With r2SCAN, we obtain for MgSO₄ in Cmcm, orthorhombic (ε = -2.25% along [010], all other strain components zero) a mean electron effective mass of 0.50 electron masses.
Calculations on Si₂GeO₆ in C2, monoclinic with r2SCAN yield a mean electron effective mass of 0.52 electron masses.
With PBEsol+SOC, we obtain for NaI in Fm-3m a mean electron effective mass of 0.25 electron masses.
Calculations on Ga₂Al₂PAs₃ in Cm, monoclinic (-1% uniaxial strain parallel to [100]) with PBE+D4 yield a mean electron effective mass of 0.09 electron masses.
Calculations on alpha-TeO2 in P41212 with r²SCAN+D3(BJ) yield a mean electron effective mass of 1.00 electron masses.
Calculations on Ga3PAs2 in Cmc21 (on the lattice of Al3PAs2) with r2SCAN yield a mean electron effective mass of 0.16 electron masses.
Calculations on BaSnO2 in P4mm (on the lattice of PbSnO2) with PBE yield a mean electron effective mass of 0.35 electron masses.
With PBEsol, we obtain for ordered Sc₀.₇₅In₀.₂₅N in C2/m, monoclinic (-1% biaxial strain parallel to (001)) a mean electron effective mass of 0.34 electron masses.
Calculations on hexagonal Na₃Sb (-0.75% biaxial strain parallel to (0001)) with r2SCAN yield a mean electron effective mass of 0.12 electron masses.
Calculations on NaHgAs₃O₆ in R3, rhombohedral with LDA (remark: doubtful) yield a mean electron effective mass of 1.03 electron masses.
Calculations on InGaSSe in P6̄m2, hexagonal with LDA yield a mean electron effective mass of 0.12 electron masses.
Calculations on MnS in I4̄m2, tetragonal with LDA (remark: doubtful: the gap is so narrow that the bands may be inverted) yield a mean electron effective mass of 1.95 electron masses.
Calculations on Na₇LiB₄O₁₀ in P1, triclinic (+2% biaxial strain parallel to (001)) with PBE yield a mean electron effective mass of 0.54 electron masses.
Calculations on SrC₂-II (-2% uniaxial strain parallel to [001]) with PBE yield a mean electron effective mass of 0.52 electron masses.
With r2SCAN, we obtain for CsBr in Fm3̄m, cubic (same cell size and shape as CsCl) a mean electron effective mass of 0.36 electron masses.
Calculations on CuPt-ordered Ga₀.₅Al₀.₅As with GLLB-SC yield a mean electron effective mass of 0.08 electron masses.